Computed values

Formula & Symmetry & Functional & Remark & Result \\
\hline
film of cubic SrTiO3 (110) on rhombohedral LaAlO3 (10-14) & - & r2SCAN+rVV10 & - & work of separation per unit area 3.52 J/m2; shortest distance across the interface 1.89 Å; dipole potential step across the interface 0.0953 eV \\
film of rutile IrO2 (110) on tetragonal InBi (001) & - & r2SCAN+rVV10 & - & work of separation per unit area 1.67 J/m2; shortest distance across the interface 2.11 Å; CPD 1.57 eV \\
film of hexagonal LaGa2 (10-12) on cubic C (111), coincidence cell 3 & - & r2SCAN+rVV10 & - & shortest distance across the interface 2.04 Å \\
rhombohedral BiMgZnInO6 & R3 & HSE06 hybrid DFT & - & calculated smallest direct gap 2.41 eV; calculated SOC-corrected band gap 2.36 eV \\
orthorhombic Lu2Ti4Ga3N3(310) slab & Cmcm & DFT (PBEsol) & - & work function Φ 3.9 eV \\
junction between In0.6875Ga0.3125As0.5625P0.4375 and In0.4375Al0.5625As0.75P0.25, (001) orientation, at the in-plane lattice constant of InP & - & HSE06 + SOC & - & conduction band step from In0.6875Ga0.3125As0.5625P0.4375 to In0.4375Al0.5625As0.75P0.25 0.605 eV; valence band step from In0.4375Al0.5625As0.75P0.25 to In0.6875Ga0.3125As0.5625P0.4375 0.180 eV; calculated E_g(In0.6875Ga0.3125As0.5625P0.4375) 0.884 eV; calculated E_g(In0.4375Al0.5625As0.75P0.25) 1.67 eV \\
monoclinic TiTa3C2 & P21/c & r2SCAN meta-GGA & - & net spin moment 0.0 μ_B/atom \\
Fm-3m NaBr(100) on Ia-3d Y3Al5O12(100), fit 2 & - & r2SCAN+rVV10 with HSE06 band edges & - & valence band step from Y3Al5O12 to NaBr 0.641 eV; conduction band step from Y3Al5O12 to NaBr -0.268 eV \\
film of hexagonal Ru (10-10) on cubic HfPdSn (110) & - & r2SCAN+rVV10 & - & shortest distance across the interface 2.47 Å; dipole potential step across the interface 0.435 eV \\
P63/mmc Nb2GaC(0001) on P63mc AlN(0001)A & - & r2SCAN+rVV10 & - & shortest distance across the interface 2.07 Å; dipole potential step across the interface -0.278 eV \\
In0.375Ga0.625As/AlAs0.625P0.375 on In0.125Ga0.875As(001) & - & HSE06 + SOC & - & conduction band step from In0.375Ga0.625As to AlAs0.625P0.375 0.304 eV; valence band step from AlAs0.625P0.375 to In0.375Ga0.625As 0.747 eV; calculated E_g(In0.375Ga0.625As) 0.792 eV; calculated E_g(AlAs0.625P0.375) 1.84 eV \\
tetragonal Sr4As2O (001) covered by cubic NaF (100) & - & r2SCAN+rVV10 with HSE06 band edges & - & valence band step from Sr4As2O to NaF -5.66 eV; conduction band step from Sr4As2O to NaF 1.43 eV \\
InAs (110)/PdSi interface & - & r2SCAN with HSE06 band edges & this method failed a lab check: a barrier's change between two contacts on one III–V crystal; this method failed a lab check: a barrier's change between two nitrides or other such compounds on Si or Ge & n-SBH -0.457 eV; p-SBH 0.707 eV \\
film of fcc Th (100) on orthorhombic TiSi (210) & - & r2SCAN+rVV10 & - & work of separation per unit area 2.45 J/m2; shortest distance across the interface 2.84 Å; CPD -0.796 eV \\
P-3m1 La2O2S(0001) on I4/mmm Th2N2Te(101), fit 2 & - & r2SCAN+rVV10 & - & work of separation per unit area 0.931 J/m2; shortest distance across the interface 2.35 Å; dipole potential step across the interface 0.804 eV \\
film of orthorhombic V3B4 (001) on hexagonal NbN (10-12), coincidence cell 2 & - & r2SCAN+rVV10 & - & work of separation per unit area 5.26 J/m2; shortest distance across the interface 2.32 Å; CPD 0.172 eV \\
AuBa in contact with a-HfSiO4 & - & r2SCAN meta-GGA & a learned potential made the glass & work function of the separated electrode 2.29 eV; W_sep (unrelaxed) 1.68 J/m2 \\
tetragonal LaOBr (001) covered by cubic CdSe (110) & - & r2SCAN+rVV10 with HSE06 band edges & - & valence band step from LaOBr to CdSe 1.65 eV; conduction band step from LaOBr to CdSe -1.98 eV \\
film of hexagonal BN (0001) on orthorhombic ThSe2 (001) & - & r2SCAN+rVV10 & - & work of separation per unit area 0.334 J/m2; shortest distance across the interface 3.19 Å; dipole potential step across the interface -0.881 eV \\
Fm-3m BaSe(100) on Pnma GeS(001) & - & r2SCAN+rVV10 with HSE06 band edges & - & valence band step from GeS to BaSe -0.498 eV; conduction band step from GeS to BaSe 0.481 eV \\
film of fcc Pt (111) on trigonal GaAsO4 (01-12) & - & r2SCAN+rVV10 & - & shortest distance across the interface 2.02 Å \\
Ge (100)/Sb interface & - & r2SCAN with HSE06 band edges & - & n-SBH 0.421 eV; p-SBH 0.232 eV \\
Fm-3m Al(100) on Pm-3m KZnF3(100) & - & r2SCAN+rVV10 with HSE06 band edges & this method failed a lab check: a barrier's change between two metals on one substrate & n-SBH 1.94 eV; p-SBH 4.44 eV \\
tetragonal GeO2 (110) covered by monoclinic Ga2O3 (100) & - & r2SCAN+rVV10 with HSE06 band edges & - & valence band step from GeO2 to Ga2O3 2.18 eV; conduction band step from GeO2 to Ga2O3 2.60 eV \\